DFT results

Within r²SCAN+rVV10, C16H18Br2N2Zn (#11) is found to have a splitting of the top two valence bands of 0.00 eV.
Ti3V3Ir2 intermetallic (#25) was studied in r²SCAN, where its V/N equals 14.5 Å³ per atom.